First-principles data

crystal; space group; case; method; remark; result
HfCl4 adsorbed on Si(100)-(2×1), with one OH and one H on each dimer, and every OH on the same side of the row; -; coverage 0.85 per nm², intact; ωB97M-V//r2SCAN+rVV10; not checked against measurements; adsorption energy, defined as E(adsorbate/surface) − E(surface) − E(free adsorbate) -1.45 eV
single Ti atom on freestanding pristine monolayer PtSe2 in the 1T phase; -; -; rev-vdW-DF2 on r2SCAN+rVV10 geometries; the same calculation in r2SCAN+rVV10 missed its lab check; −ΔE_ads at the most stable site, relative to the free atom 6.04 eV
gaseous Ir(hfac)(cod)⁻; -; doublet, anion of: (1,5-cyclooctadiene)(hexafluoroacetylacetonato)iridium; ωB97X-D3(BJ); -; zero-point energy 6.808 eV
gaseous SiMe3(OiPr)⁺; -; doublet, cation of: isopropoxytrimethylsilane; ωB97X-D3(BJ); -; "shortest central atom–ligand distance d(Si–C) 1.835 Å; maximum centre-to-ligand Si–C distance 2.152 Å; Si–O interatomic distance 1.603 Å; smallest C–Si–C valence angle 102 °; widest angle at silicon between two Si–C bonds 120 °; smallest C–Si–O bond angle 95 °"
4H-type GdScO3; -; cell relaxed at zero pressure; DFT-LDA; "not checked against measurements; the 4H hexagonal cell's phonons weren't tested"; energy relative to perovskite 585.8 meV per formula unit
amorphous In-Ga-Zn oxide (In:Ga:Zn = 3:1:1); -; "H atom (neighbours Zn at 1.86 Å (which has 4 O), In at 1.97 Å (4 O); nearest O at 2.81 and 2.84 Å) at an O vacancy holding one H (charge +1; as H on metal; the missing O was bonded to 2 In and 2 Zn; nearest metals Zn at 1.8 Å, In at 2.2 Å, Zn at 2.6 Å, In at 3.1 Å and Ga at 3.1 Å)"; HSE06 on r2SCAN geometries; "such values missed their lab check, which had only other elements; a learned potential made the glass"; "²H quadrupole coupling constant C_Q 0.049 MHz; η (EFG) 0.07"
decomposition of adsorbed Ir(C2H4)Cl2 to adsorbed IrCl2 and adsorbed C2H4 on the Ir(111) surface; -; -; RPBE//rev-vdW-DF2; -; intrinsic activation energy of the surface step, from the adsorbed reactant 0.48 eV
electron-attachment-induced fragmentation of vapor-phase AlCl(PH3) into Al(PH3)⁻ and neutral Cl; -; -; r2SCAN-D4//ωB97X-D3(BJ); not checked against measurements; thermodynamic threshold energy at 0 K 4.14 eV
a 4-atom Ti cluster on bare TiN(100); -; lowest form found, unreacted with the surface; r2SCAN+rVV10; this method missed its lab check; "energy released per atom when isolated adatoms aggregate into the cluster (positive if exothermic) 1.24 eV; ΔE for detaching one adatom to infinite separation on the surface 2.32 eV; formation energy per metal atom (reference: bulk metal) 0.93 eV; Eb = (E_slab + n E_atom − E_cluster/slab)/n 3.95 eV; fragmentation energy into adsorbed clusters of 2 and 2 atoms 2.31 eV"
a-InGaZnO (In:Ga:Zn = 1:3:6); -; "Zn atom (neighbours O at 1.94, 2.00 and 2.03 Å; nearest metal Zn at 2.84 Å; 1.81 Å from the defect) with the most spin in its sphere at an O vacancy (charge +1; the missing O was bonded to 4 Zn; nearest metals Zn at 1.8 Å, Zn at 2.1 Å, Zn at 2.7 Å, Zn at 2.8 Å and Ga at 3.5 Å)"; DFT (r2SCAN); "not checked against measurements; a learned potential made the glass; the isotropic part lacks core polarization; this form is never the stable one in HSE06"; "isotropic ⁶⁷Zn hyperfine coupling constant 362 MHz; smallest-magnitude principal component of the zinc-67 hyperfine interaction 352 MHz; principal ⁶⁷Zn HFCC (middle in magnitude) 353 MHz; principal ⁶⁷Zn hyperfine coupling constant of largest magnitude 382 MHz"
amorphous SiO2 with a methylated surface, used as a model of SiOCH, having 2.8 Si-CH3 and 1.4 OH per square nanometer; -; "reaction [C4H9O3P]H* + RuO4 → [C4H9O3P]ORuO2(OH)* at a full inhibitor layer of butylphosphonic acid (bound by BuPO3H2 + OH* → PC4H10O3* + H2O; 0.7 per nm²), 1.45 nm² periodic slab, gas held at 10 Pa"; transition-state theory on r2SCAN+rVV10; "not checked against measurements; one patch of a glass that a learned potential made; the slab may have a lower form; with estimated vibrations"; "kB T² d ln k/dT for the reaction from the adsorbed state at 250 °C 0.90 eV; base-10 logarithm of the Arrhenius A factor for reaction from the adsorbed precursor state in s⁻¹ at 250 °C 12.4; lg(k/s⁻¹) for the reaction starting from the adsorbed state, 250 °C 3.7; log10 of the rate constant of the reverse reaction in s⁻¹ at 250 °C -5.1; log10 of the reaction probability at 250 °C -8.7"
aluminum; Fm-3m; type A step (close-packed edge, {100}-type riser) between (111) terraces, unreconstructed, monatomic step, from vicinal (223), terrace width 11.5 Å; RPBE on rescaled PBEsol geometries; such dipoles came out smaller than the few measured ones; dipole moment per step-edge period μ_step (positive for a work function decrease) -0.073 D
LiTaO3; R3c; LiNbO3-type structure, in tension along [10-10], other stresses relaxed; DFT (r2SCAN); not checked against measurements; nominal tensile strain at the stress maximum 8.8 %
ordered Sc0.125Al0.875N; Cm; Al-site As (As_Al), ordered alloy, Wyckoff position 2a, coordinated by 4 N at an average distance of 1.91 Å; r2SCAN with HSE06 band edges; "a charge may not be stable; an unsure finite-size correction; the host's gap may be too narrow"; "trap level Et − Ev (2−/3−) 5.24 eV; trap depth Ec − Et (2−/3−) 0.10 eV; trap level Et − Ev (3−/4−) 5.26 eV; trap depth Ec − Et (3−/4−) 0.08 eV"
gas-phase dissociative electron attachment e⁻ + AlH(OSiMe3) → AlH + OSiMe3⁻; -; -; CCSD(T)//ωB97X-D3(BJ); not checked against measurements; thermodynamic threshold energy at 0 K 1.28 eV
amorphous Ga-Zn-O with Ga:Zn = 1:5; -; Zn atom (bonded to 4 O at 1.93 to 2.14 Å), quenched sample no. 2, free of defects; DFT (r2SCAN); "such values missed their lab check; a learned potential made the glass"; "⁶⁷Zn NMR quadrupolar coupling parameter C_Q -20.7 MHz; η (EFG) 0.48"